DFT results

At the RPBE ΔSCF on r2SCAN+rVV10 geometries level, an N atom (bonded to 2 C and Zr) of intact adsorbed ZrCp(NMe2)3 on clean Ru(0001) surface (coverage 0.99 per nm²) (remark: its lab check passed, but had no case like this; partly dissociated, with a bond stretched by over 18%; the hole is probably overscreened in this small cell; a charge-transfer final state, so the main line may lie higher) shows a N 1s binding energy (referenced to the Fermi level, calibrated to one measured line) of 398.01 eV.

According to RPBE on r2SCAN+rVV10 geometries, a shorted capacitor of polar (Pca21) HfO2 (001) between Mo(110) electrodes (8 cation planes thick, bcc Mo strained to fit the film, abrupt single-domain model, polarization counted from cubic fluorite, with 1 O added for each outermost cation at its top interface, polarized away from the top interface) (remark: the same calculation in HSE06 missed its lab check) has an electron injection barrier at the electrode from which the polarization points away of 2.12 eV, an electron Schottky barrier height with polarization pointing toward the interface of 2.15 eV, a hole barrier Φ_h at the interface with negative bound polarization charge of 2.43 eV and a hole barrier Φ_h at the interface with positive bound polarization charge of 2.40 eV.

According to r²SCAN, an H atom (neighbours In at 1.76 Å (which has 5 O), Zn at 1.84 Å (4 O); nearest O at 2.27 and 2.52 Å) at an O vacancy holding one H (charge -1; as H on metal; the missing O was bonded to 3 In and 1 Zn; nearest metals In at 1.9 Å, In at 2.1 Å, In at 2.6 Å, Zn at 2.7 Å and In at 2.9 Å) in non-crystalline In-Zn oxide of metal composition In:Zn = 2:1 (remark: such values missed their lab check, which had only other elements; a learned potential made the glass; it may ionize in a larger cell; metals trap two of the electrons, and in HSE06 such forms are almost never as stable as charge +1) has a NQCC C_Q for ²H of 0.051 MHz and an electric-field-gradient (EFG) asymmetry η of 0.33.

According to PBEsol, In migration by the vacancy mechanism in Au (Fm-3m) (path: the lowest for long-range travel, on Au's site, paired with a vacancy of Au) has a migration barrier of 0.64 eV.